Q: What does HSE give for a Si vacancy containing 4 H atoms close to the interface between Si₂N₂O and the underlying Si(001) (3.5 angstroms inside the silicon from interface 1) (remark: one site in one model)?
A: The net spin moment (charge state 0) is 0.00 μB.

Q: What does HSE give for interstitial H near the interface of pseudomorphic Ge on Si(001) (4.1 Å on the Si side of interface 1, coordinated by 2 Si at charge +1 and by 1 Si at charge -1) (remark: one site in one model)?
A: The net spin moment (charge state -1) is 0.00 μB, the length of the H atom's shortest bond, to Si (charge state -1) is 1.710 Å and the intrinsic atomic orbital (IAO) charge of the H atom (charge state -1) is -0.24 e.

Task: estimate the HSE result for La on Al's site near the interface of amorphous Al2O3 on amorphous InGa3Zn2O8 (0.4 Å into the amorphous InGa3Zn2O8 from interface 1, at a site bonded to 5 O) (remark: one site in one model).
Answer: net spin moment (charge state +1) 1 μB, length of the La atom's shortest bond, to O (charge state +1) 2.251 Å, intrinsic atomic orbital (IAO) charge of the La atom (charge state +1) 1.14 e and largest Hirshfeld spin of one atom, on O (charge state +1) 0.57 μB

Q: What does HSE give for a Si dangling bond (backed by two Si and one O) with added O near the interface of HfO2 on Si(001) (0.6 Å into the Si from interface 2, the lower (001) face of Si against HfO2) (remark: one site in one model; the passivant also bonds to other atoms)?
A: The net spin moment (charge state -1) is 0.00 μB, the length of the O atom's shortest bond, to Si (charge state -1) is 1.603 Å and the intrinsic atomic orbital (IAO) charge of the O atom (charge state -1) is -0.84 e.

Task: estimate the HSE result for a C dangling bond (backed by three Si, a C adatom over a second-layer C) with B in place of the C near the interface of SiO2 on the polar faces of 4H-SiC (depth 0.4 Å in a-SiO₂ from interface 1, on Si-face 4H-SiC (0001)) (remark: one site in one model).
Answer: net spin moment (charge state +2) 0.00 μB, length of the B atom's shortest bond, to O (charge state +2) 1.427 Å and intrinsic atomic orbital (IAO) charge of the B atom (charge state +2) 0.00 e

Task: estimate the HSE result for V_O + H near the interface of amorphous SiO₂ on beta-Ga₂O₃(2̄01) (1.0 Å inside β-phase Ga₂O₃ from interface #1) (remark: one site in one model; the passivant doesn't stay bonded at the defect; the defect moves or rebonds away from this site).
Answer: net spin moment (charge state +2) 1 μB, length of the H atom's shortest bond, to O (charge state +2) 0.972 Å, intrinsic atomic orbital (IAO) charge of the H atom (charge state +2) 0.43 e and largest Hirshfeld spin of one atom, on Ga (charge state +2) 0.56 μB

Q: What does HSE give for a near-interface V_Si in the Si(001)/SiO₂ system, interface model 3 (site with 4 bonded Si neighbours, 0.5 Å into Si from interface 1) (remark: one site in one model; its rebonding leaves an atom further out short of a bond)?
A: The net spin moment (charge state -2) is 0.00 μB and the shortest distance across the vacancy, Si-Si (charge state -2) is 2.29 Å.

Q: What does HSE give for In_P in the vicinity of the Al₂O₃/InP(001) (In-terminated) interface (4.7 Å into the InP from interface 2, the lower cation-terminated (001) face of InP against Al2O3, at a site bonded to 4 In) (remark: one site in one model)?
A: The net spin moment (charge state -1) is 1 μB, the length of the In atom's shortest bond, to In (charge state -1) is 2.675 Å, the intrinsic atomic orbital (IAO) charge of the In atom (charge state -1) is -0.29 e and the largest Hirshfeld spin of one atom, on In (charge state -1) is 0.26 μB.

Task: estimate the HSE result for V_O near the GeO₂/Ge(111) interface (layer: amorphous GeO₂, distance from interface 1: 3.6 Å, bonded atoms: 2 Ge) (remark: one site in one model).
Answer: net spin moment (charge state -1) 1 μB, shortest distance across the vacancy, Ge-Ge (charge state -1) 2.91 Å and largest Hirshfeld spin of one atom, on Ge (charge state -1) 0.29 μB

Task: estimate the HSE result for an Cl-decorated O vacancy near the SiO₂/Si₃N₄ interface (0.2 Å deep in a-Si₃N₄, measured from interface 1) (remark: one site in one model).
Answer: net spin moment (charge state 0) 1 μB, length of the Cl atom's shortest bond, to Si (charge state 0) 2.022 Å, intrinsic atomic orbital (IAO) charge of the Cl atom (charge state 0) -0.25 e and largest Hirshfeld spin of one atom, on Si (charge state 0) 0.51 μB

Task: estimate the HSE result for O_i near the a-Al₂O₃/a-In₃GaZn₂O₈ interface (6.2 Å into amorphous In₃GaZn₂O₈ from interface 2, bonded to 1 In + 2 O at charge +2 and to 2 In + 1 Zn at charge -2) (remark: one site in one model).
Answer: net spin moment (charge state +2) 0.00 μB, length of the O atom's shortest bond, to O (charge state +2) 1.415 Å and intrinsic atomic orbital (IAO) charge of the O atom (charge state +2) -0.02 e

Task: estimate the HSE result for nitrogen vacancy near the HfO₂/GaN(0001) interface (depth 0.9 Å in GaN, interface 2 = N-polar (0001̄) GaN meeting HfO₂, 3 Ga + 1 Hf nearest neighbours) (remark: one site in one model).
Answer: net spin moment (charge state 0) 1 μB, shortest distance across the vacancy, Ga-Ga (charge state 0) 2.81 Å and largest Hirshfeld spin of one atom, on Ga (charge state 0) 0.20 μB

Task: estimate the HSE result for substitutional aluminum (Al_In) near the interface in an amorphous HfO₂-on-In₃GaZn₂O₈ stack, both layers amorphous (layer: amorphous In₃GaZn₂O₈, distance from interface 2: 0.6 Å, bonded atoms: 6 O) (remark: one site in one model).
Answer: net spin moment (charge state 0) 0.00 μB, length of the Al atom's shortest bond, to O (charge state 0) 1.785 Å and intrinsic atomic orbital (IAO) charge of the Al atom (charge state 0) 1.20 e

Task: estimate the HSE result for hydrogen interstitial near the interface between orthorhombic HfO₂(100) and amorphous SiO₂ (4.0 Å from interface 2 on the orthorhombic HfO₂ side, q = +1: bonded to 1 O, q = -2: bonded to 3 Hf) (remark: one site in one model).
Answer: net spin moment (charge state -1) 0.00 μB, length of the H atom's shortest bond, to Hf (charge state -1) 1.937 Å and intrinsic atomic orbital (IAO) charge of the H atom (charge state -1) -0.23 e

Q: What does r²SCAN give for a single Sc impurity in hydrogenated a-SiC with 42% H (charge state 0, ground-state site in each structural model, averaged over models) (remark: the glass is a bond-switching model; charge or spin leaves the guest in some cells)?
A: The net spin moment is 1 μB.

Q: What does HSE give for an O vacancy with added N near the interface of amorphous SiO2 on amorphous InGaZnO4 (2.2 Å into the amorphous InGaZnO4 from interface 2) (remark: one site in one model)?
A: The net spin moment (charge state 0) is 1 μB, the length of the N atom's shortest bond, to Ga (charge state 0) is 1.869 Å, the intrinsic atomic orbital (IAO) charge of the N atom (charge state 0) is -1.01 e and the largest Hirshfeld spin of one atom, on N (charge state 0) is 0.80 μB.

Task: estimate the HSE result for the V_O + 2H defect close to the Al₂O₃/GaN(0001) interface (interface 1 between GaN (Ga face, (0001)) and amorphous Al₂O₃, 0.8 Å into the Al₂O₃) (remark: one site in one model; the passivant doesn't stay bonded at the defect).
Answer: net spin moment (charge state +4) 0.00 μB

Q: What does HSE give for an Al vacancy with added 2 H near the interface of amorphous Al2O3 on amorphous InGaZnO4 (1.8 Å into the amorphous Al2O3 from interface 1) (remark: one site in one model)?
A: The net spin moment (charge state 0) is 1 μB and the largest Hirshfeld spin of one atom, on O (charge state 0) is 0.61 μB.